Computed values

gallium(III) nitride, defect pair of a vacant N site and P substituting for N (Va_N–P_N), charge 0, spin 1/2, about Cs symmetry, nucleus: Ga with 4 N at 1.94 to 1.95 Å, 3.2 Å from the atom with the most spin, mean of 2 alike
functional: PBEsol on HSE06 geometries
⁶⁹Ga quadrupole coupling constant: -2.56 MHz
∫(ρ↑ − ρ↓) dV over the atom's Voronoi cell: 0.007 electrons